DFT results

With r2SCAN, we obtain for the neutral Ru vacancy (site 2 of 2) in O6 Pb1 Ru2 Sn1 [No. 146] (30 atoms/cell) a density of states within about 0.4 eV of the Fermi energy of 0.345 states/eV per atom, a spin polarization near the Fermi level of -68.94 %, a total magnetic moment per cell of 7.937 Bohr magnetons and a maximum atom-resolved spin moment of 1.129 Bohr magnetons.
With HISS, we obtain for Na substituting for Sr (site 2 of 2) in Sr2CuSi [R3m] (1 in 26) (remark: doubtful: the cell isn't fully relaxed) a density of states within about 0.4 eV of the Fermi energy of 0.498 states/eV per atom.
With r2SCAN, we obtain for the neutral Ir vacancy (next to 6 La and 1 Rh) in Ir2 La6 Rh1 Ru1 [No. 146] (30 atoms/cell) a density of states within about 0.4 eV of the Fermi energy of 0.598 states/eV per atom.
With r2SCAN, we obtain for As2 La1 Mg1 Ni2 [No. 12] a density of states within about 0.4 eV of the Fermi energy of 0.448 states/eV per atom.
With OFR2, we obtain for Cu1 Rb1 Te3 [No. 15] a density of states within about 0.4 eV of the Fermi energy of 0.379 states/eV per atom.
Calculations on CaYRh4Ge4 [Cmmm] with BEEF-vdW yield a density of states within about 0.4 eV of the Fermi energy of 0.480 states/eV per atom.
With PBEsol, we obtain for Mo1 Ta2 W9 [No. 164] a density of states within about 0.4 eV of the Fermi energy of 0.399 states/eV per atom, a G_Hill of 142.5 GPa, an aggregate Young's modulus Y (VRH) of 369.5 GPa, a c11 of 487.4 GPa, a c12 of 202.5 GPa and a c13 of 217.9 GPa.
Calculations on Rh incorporated on the Co sublattice (next to 8 Co, 2 Ta and 2 Ti) in Co7 Pt2 Ta1 Ti2 [No. 10] (1 out of 14) with PBEsol (remark: doubtful: it relaxed to a cell whose proportions differ from the given one's by over 8%) yield a density of states within about 0.4 eV of the Fermi energy of 1.016 states/eV per atom.
With r2SCAN, we obtain for Mn substituting for Cu (site 1 of 3) in CoCu5Sn6 [R-3] (1 in 20) a density of states within about 0.4 eV of the Fermi energy of 0.429 states/eV per atom and a maximum atom-resolved spin moment of 3.567 Bohr magnetons.
Calculations on Ca2 Co4 Ge3 P1 [No. 99] with r2SCAN yield a density of states within about 0.4 eV of the Fermi energy of 0.486 states/eV per atom, a spin polarization near the Fermi level of 13.78 % and a maximum atom-resolved spin moment of 0.541 Bohr magnetons.
With AM05, we obtain for Bi incorporated on the Ni sublattice in delta-Al₃Ni₂ (1 out of 12) a density of states within about 0.4 eV of the Fermi energy of 0.241 states/eV per atom.
With optPBE-vdW, we obtain for the neutral Ge vacancy (site 1 of 4) in Ba3 Ge16 Ir4 [No. 69] (46 atoms/cell) a density of states within about 0.4 eV of the Fermi energy of 0.407 states/eV per atom.